## CsMnBiCl6 in #149, neutral Bi interstitial (Bi_i), 27-atom cell
PBEsol results
net spin moment of the cell: 14 μB
largest spin moment on one atom: 4.410 μB

## RbLaTl2Br6 in #146, Se atom occupying a Br lattice site (Se_Br) (2-fold site), 16.7% Se
CAM-B3LYP results
calculated gap between filled and empty levels: 4.094 eV
net spin moment of the cell: 1 μB
largest spin moment on one atom: 0.764 μB

## TaNi2S3 in #11, sheet, 1 layer
LDA results
density of states within about 0.2 eV of the Fermi level: 0.764 states/eV per atom

## CrCoTe2Br2 in #2
HISS results
net magnetic moment: 0.5 μB/atom

## WMoCr in #129
LDA results
remark: doubtful: it includes the strain energy of another functional's geometry
formation energy: 0.1 eV/atom

## plutonium dodecaboride (PuB12) in #225, (001) slab, 3.7 Å film
r2SCAN results
net magnetic moment: 0.3 μB/atom

## CrTiSiN(11-20) in #160, 7.2 Å film
r2SCAN results
density of states within about 0.2 eV of the Fermi level: 0.480 states/eV per atom
spin polarisation near the Fermi level: 10.63 %

## CuAu-type NbIr, W atom occupying a Nb lattice site (W_Nb), 6.25% W
HSE06 results
density of states within about 0.4 eV of the Fermi level: 0.602 states/eV per atom

## WCrFeAl in #216, Ge atom occupying an Al lattice site (Ge_Al), 1 in 8
r2SCAN results
remark: doubtful: the cells may be in different spin or electronic states, so their differences needn't come from the stated change
substitution energy: 2.5 eV

## InAlPSb in #11, neutral missing Al atom (v_Al), 32-atom cell, from the pure elements
PBEsol results
formation energy: 1.8 eV

## LiMgLa2Rh2Si4 in #21
MACE-MPA-0 (machine-learned potential) results
bulk modulus: 95 GPa

## Al5P2Sb3(100) in #119, 4.2 Å film
HSE06 results
electron affinity: 3.6 eV

## IrNi5(10-10) in #189, 7.5 Å film
MACE-MPA-0 (machine-learned potential) results
surface energy: 2.4 J/m2

## Li5AgO4 in #12
N12-SX results
onset of strong absorption (10 per μm): 3.881 eV
reflectance at 589 nm: 11.68 %
refractive index at 589 nm: 2.038
extinction coefficient at 589 nm: 0.000
refractive index at 193 nm: 1.275
extinction coefficient at 193 nm: 1.005

## Ti3Pd4In2 in #164
PBEsol results
density of states within about 0.2 eV of the Fermi level: 0.821 states/eV per atom
spin polarisation near the Fermi level: 7.18 %
largest spin moment on one atom: 0.250 μB

## In3Al2PAs4(100) in #44, 8.3 Å film
HSE06 results
surface energy: 0.6 J/m2

## HfTaC2 in P4/nmm, (110) surface, 11.3 Å film
r2SCAN results
surface energy: 1.7 J/m2

## NiAu3As8 in R-3
r2SCAN+rVV10 results
density of states within about 0.4 eV of the Fermi level: 0.406 states/eV per atom

## V7Ru(100) in #139, 10.5 Å film
AM05 results
work function: 4.3 eV

## NbW3Mo2 in P4/mmm, (110) surface, 8.9 Å film
HSE06 results
calculated band gap: 0.0 eV

## zirconium(II) iodide (ZrI2), neutral missing Zr atom (v_Zr) in a sheet, 36-atom cell
HSE06 results
remark: doubtful: the run may have ended in a false, metastable or unconverged electronic or spin state
electron affinity: 3.7 eV

## InAlS2Se in #36, sheet, 1 layer
HSE06+D3 results
calculated band gap: 3.1 eV

## Au4In3Sn3 in P3m1
r2SCAN results
lattice constant a: 4.530 Å
lattice constant c: 13.30 Å

## Ta3Ru4Cu in #47, neutral missing Ru atom (v_Ru) (next to 2 Cu, 6 Ru and 6 Ta), 32-atom cell
PBEsol results
density of states within about 0.4 eV of the Fermi level: 0.505 states/eV per atom